Formula; Space group; Case; Method; Remark; Result
monoclinic CdHgZnSe3; Cm, #8; (010) slab, slab thickness = 10.5 Å; r2SCAN; -; surface energy 0.30 J/m2
hexagonal Nb4AlC3; P63/mmc, #194; cadmium dopant on an aluminum site, doped with 16.7% cadmium; HSE06; -; density of states within about 0.4 eV of the Fermi level 0.214 states/eV per atom
CoNiCu; P4mm; -; HISS; -; calculated band gap 0.00 eV
monoclinic B5N2PAs2; Cm, #8; neutral missing nitrogen atom (site 1 of 2), 30-atom supercell; DD-r2SCANH; -; "calculated gap between filled and empty levels 0.842 eV; net spin moment of the cell 1 μB; largest spin moment on one atom 0.282 μB"
triclinic SrYO; P-1, #2; neutral missing oxygen atom (site 1 of 2), 36-atom supercell; HSE12s; -; density of states within about 0.4 eV of the Fermi level 0.645 states/eV per atom
tetragonal Zr2PdNiCu2Ga2; P-4m2, #115; neutral missing nickel atom, 32-atom supercell; r2SCAN+rVV10; -; density of states within about 0.4 eV of the Fermi level 0.423 states/eV per atom
orthorhombic Bi3Sb3O3AsS5; Cmm2, #35; middle impurity pair; PBEsol+D3; -; calculated gap between filled and empty levels 0.000 eV
hexagonal Co6ZrSi4; P-6m2, #187; neutral missing silicon atom (6-fold site), 33-atom supercell; r2SCAN+rVV10; doubtful; "density of states within about 0.4 eV of the Fermi level 0.537 states/eV per atom; spin polarisation near the Fermi level -10.59 %; net spin moment of the cell 5.152 μB; largest spin moment on one atom 1.445 μB"
ordered inverse spinel Mg2TiO4; -; manganese dopant on a titanium site, sublattice concentration 1/4; r2SCAN; -; substitution energy 3.89 eV
PdAgSn2; -; thin (11-20)-oriented layer, t ≈ 10 Å, outermost Sn atoms replaced with Ga; optB88-vdW; -; density of states within about 0.2 eV of the Fermi level 0.473 states/eV per atom
orthorhombic Nb8Fe; Fmmm, #69; (001) slab, slab thickness = 6.8 Å; HSEsol; -; work function 4.78 eV
monoclinic AgPbAsS3; P21/c, #14; (001) slab, slab thickness = 7.2 Å; HSE06; -; calculated band gap 2.22 eV
orthorhombic Pb3SnS4; Cmmm, #65; indium dopant on a lead site (site 2 of 2), sublattice concentration 1/12; WC; doubtful: it includes the strain energy of another functional's geometry; substitution energy 0.43 eV
Nb2VCr; C2; -; r2SCAN; -; volume 15.2 Å³/atom
tetragonal Ag2CuSbSe4; I-42m, #121; magnesium dopant on a silver site, sublattice concentration 1/8; BEEF-vdW; -; substitution energy -2.10 eV
monoclinic Y3NiTe; P21/m, #11; -; PBEsol+DMFT; -; "largest lasting moment of a d shell in the paramagnet 0.042 μB; largest instantaneous moment of a d shell 1.019 μB; mass enhancement of the quasiparticles 1.037"